Calculated properties

Formula & Space group & Case & Functional & Remark & Result & lab value \\
\hline
Pb$_{4}$SnSe$_{2}$Te$_{3}$ & R3m & pressure: 2 GPa & r²SCAN & - & volume per atom 31 Å³ per atom & - \\
MnFe3Ga4 & P4/mmm & - & PET-OMat-S (machine-learned potential) & - & B$_{0}$ 142 GPa & - \\
NbS$_{2}$ & R$\bar{3}$m & -1% [11$\bar{2}$0] uniaxial strain & rVV10 & - & volume per atom 20 Å³ per atom & - \\
C$_{14}$H$_{4}$Br$_{10}$ & P$\bar{1}$ & pressure: 3 GPa & HSE06+D3 & - & calculated energy gap 3.5 eV & - \\
CoPdNi2Si4 & Pm & -1.5% biaxial strain in the (001) plane & PET-MAD-S 1.6 (machine-learned potential) & - & energy relative to the unstrained structure 4.552 meV per atom; average in-plane stress (σ$_{xx}$ + σ$_{yy}$)/2 (tensile > 0) -4.128 GPa & - \\
rhombohedral KNbO$_{3}$ & R3m & (11$\bar{2}$0) in-plane biaxial strain of -4.5%, no out-of-plane cell relaxation & SCAN+rVV10 & - & energy relative to the unstrained structure 68.38 meV per atom; average in-plane stress (σ$_{xx}$ + σ$_{yy}$)/2 (tensile > 0) -21.89 GPa & - \\
La3CuZrS7 & P63 & +1.2% biaxial strain in the (10-10) plane & GGA-PBEsol & - & directionally averaged hole effective mass (harmonic mean) 1.197 m_0; energy relative to the unstrained structure 1.515 meV per atom; average in-plane stress (σ$_{xx}$ + σ$_{yy}$)/2 (tensile > 0) 0.858 GPa & - \\
MoPd3Si5 & P3m1 & - & PET-OMat-S (machine-learned potential) & without LO-TO splitting & top zone-centre optical mode 345 cm⁻¹ & - \\
Sc$_{2}$CoAlGe & C2/m & - & r²SCAN & - & electronic density of states near the Fermi level (within about 0.2 eV) 0.615 states/eV per atom & - \\
BaSrCd4O6 & C2/m & - & SCAN+rVV10 & doubtful: it includes the strain energy of another functional's geometry & enthalpy of formation -1.8 eV per atom & - \\
Zr$_{2}$FeIr$_{2}$CoGa$_{2}$ & P$\bar{4}$m2 & - & GGA-PBEsol & - & lowest zone-centre optic mode frequency (negative when imaginary) 96.94 cm⁻¹ & - \\
Y$_{2}$S$_{3}$ & P$\bar{3}$m1 & - & SevenNet-0 (machine-learned potential) & - & B$_{0}$ 67 GPa & - \\
Ag$_{3}$Cu$_{3}$Sn$_{2}$ & R3m & pressure: 6 GPa & GGA-PBEsol & - & calculated energy gap 0.0 eV & - \\
LaMn2Sn2N & Cmmm & on the lattice of LaMn2Ge2N & PBEsol+DMFT & - & calculated energy gap 0.0 eV & - \\
Sr$_{4}$As$_{2}$ClBr & P$\bar{1}$ & pressure: 1.5 GPa & HSE & - & volume per atom 31 Å³ per atom & - \\
Zr$_{3}$TaNb$_{8}$ & R3m & - & HSE & - & volume per atom 20 Å³ per atom & - \\
Ru$_{2}$NiAl & Fm$\bar{3}$m & - & GGA-PBEsol & - & B$_{0}$ 247 GPa & - \\
In3GaAl4SbAs7 & Pm & +2.4% biaxial strain in the (100) plane & r²SCAN & - & volume per atom 26 Å³ per atom & - \\
FeCoSi & Pnma & +2.4% biaxial strain parallel to (010) & HSE & - & calculated energy gap 0.0 eV & - \\
Cu$_{2}$SO$_{3}$ & P2$_{1}$/c & (010) in-plane biaxial strain of +1.6%, no out-of-plane cell relaxation & r²SCAN & - & conduction-band effective mass 2.05 m_0 & - \\
Ta11Cr & Cmmm & +0.8% biaxial strain in the (100) plane & GGA-PBEsol & - & volume per atom 17 Å³ per atom & - \\
C$_{6}$H$_{18}$Br$_{2}$N$_{2}$Pd & C2/m & - & rVV10 & - & enthalpy of formation -0.3 eV per atom & - \\
HfN & P6$_{3}$/mmc & -1.5% [0001] uniaxial strain & HSE & - & calculated energy gap 0.0 eV & unstrained HfN (Fm-3m): band gap = 0 eV (a metal, no gap) \\
AgHoO$_{2}$ & R$\bar{3}$m & - & r²SCAN & not the ground state & volume per atom 14 Å³ per atom & - \\